Simulation summary

| compound | symmetry | case | method | remark | E_form [eV] |
|---|---|---|---|---|---|
| Hf₄SiN₃ | P6₃/mmc | neutral Hf vacancy (6-fold site), 48-atom supercell, referenced to the pure elements | PET-OMat-S (machine-learned potential) | - | 2.31 |
| TaNiTe2 | Pmna | neutral Ni interstitial, 32-atom cell, from the pure elements | MACE-MPA-0 (machine-learned potential) | doubtful: it includes the strain energy of another functional's geometry | 0.55 |
| Hf₄Sb₂AsP | P3̄m1 | neutral As antisite on the Sb site, 32-atom supercell, referenced to the pure elements | PET-OMat-S (machine-learned potential) | - | -0.73 |
| Nb₃ZrMg₄N₈ | R3̄m | neutral N interstitial, 32-atom supercell, referenced to the pure elements | r2SCAN | - | 3.26 |
| Mg3RuRh2Sn3 | P-62m | neutral Mg interstitial, 27-atom cell, from the pure elements | PBEsol | - | 1.53 |
| InAg₂ | P6̄m2 | neutral Ag vacancy (site 3 of 4), supercell of 48 atoms, under silver-rich conditions | r2SCAN+D3(BJ)-ATM+SOC | doubtful: it includes the strain energy of another functional's geometry | 1.12 |
| Al₂CuNi₂ | R3m | neutral Cu vacancy, 35-atom supercell, referenced to the pure elements | r2SCAN+rVV10 | - | 1.40 |
| Ga₄In₃P₇ | R3m | neutral Ga antisite on the P site (site 7 of 7), 42-atom supercell, referenced to the pure elements | MACE-MPA-0 (machine-learned potential) | - | 1.03 |